DFT results

tin silicide SnSi$_{2}$ [P6/mmm]
functional: DFT (r2SCAN)
remark: doubtful: it includes the strain energy of another functional's geometry
energy relative to the P$\bar{3}$m1 phase: 372.6 meV per atom

zinc-blende Si$_{0.5}$Sn$_{0.5}$
functional: RPBE
remark: doubtful: it includes the strain energy of another functional's geometry
energy relative to the P$\bar{3}$m1 phase: -53.54 meV per atom